transition-state theory on optB88-vdW//r2SCAN+rVV10 predicts that the reaction Ru(EtCp)2 → C14H17Ru* + H* (by C-H scission, and then H2O leaves to the gas; Ru(EtCp)2 = bis(ethylcyclopentadienyl)ruthenium) at a full inhibitor layer of ethanol (bound by EtOH + OH* → C2H5O* + H2O; 5.6 per nm²), less one molecule per cell, on Cu2O(100) with 5.6 bridging OH per nm² (a model of copper's native oxide) (1.43 nm² cell, gas at 10 Pa) (remark: not checked against measurements; from a constrained structure, not a true saddle; the highest top is that of the by-product's leaving; with estimated vibrations) has a log10(r_net / s⁻¹) per site at 150 °C, competing reactions neglected of -12.1, a log10(r_net / s⁻¹) per site at 250 °C, competing reactions neglected of -9.9 and a log10(r_net / s⁻¹) per site at 350 °C, competing reactions neglected of -8.3.

PBEsol ΔSCF on r2SCAN+rVV10 geometries predicts that a surface Hf atom (bonded to 6 O, and to Cl of the adsorbate; 1.4 Å below the adsorbate-free surface's top heavy atom) beside intact adsorbed SiMe3Cl on clean (-111)-oriented monoclinic HfO2 surface (at a coverage of 0.76/nm²) (remark: its lab check passed, but had no case like this; at best metastable, as a reacted form is lower; less sure for a transition metal in a compound) has a XPS chemical shift of Hf 4f7/2 from the substrate component of 0.16 eV.